DFT results

- amorphous In-Zn oxide (In:Zn = 1:2), O atom (bonded to 2 In and 2 Zn; 2.81 Å from the defect) at an O vacancy holding one H (charge +1; as H on metal; the missing O was bonded to 2 In and 2 Zn; nearest metals Zn at 1.9 Å, In at 2.0 Å, Zn at 2.3 Å, In at 2.4 Å and Zn at 3.3 Å): LAK on r²SCAN geometries (remark: such values missed their lab check; a learned potential made the glass; the sign means little, as η is near 1) quadrupole coupling C_Q of ¹⁷O -2.05 MHz
- zinc-blende GaAs (space group F-43m), interstitial Ir, in its lowest form at each charge: DFT-r2SCAN (remark: the spin is unsure) transition level above valence band (+1/0) 0.32 eV, pressure coefficient of the transition level's height above the valence band (+1/0) -10 meV/GPa, pressure coefficient of the transition level's depth below the conduction band (+1/0) 120 meV/GPa
- WSi2 (space group #139), free-standing 4.09 nm thick (110) film, 18-atomic-layer film with current flowing along [1-10] at 300 K: DFT-r2SCAN (remark: not checked against measurements) ballistic conductance per width 10.9 G₀/nm, ballistic conductance per cross-sectional area 0.207 ×10¹⁵ S/m², ratio to the bulk's ballistic conductance per area 1.58, ratio to the bulk's conductivity (at the same constant relaxation time) 0.854
- reaction Rh(C2H4)2(Cp)* + O* → Rh(C2H4)2* + cyclo[CH(O)CHCHCHCH]* on Rh(100): RPBE//rev-vdW-DF2 (remark: an adsorbate's ring lies on the surface, and has nearly left its metal; the saddle is only one stage's, and another may be higher; DFT didn't follow the whole path) activation barrier from the separately adsorbed reactants 1.51 eV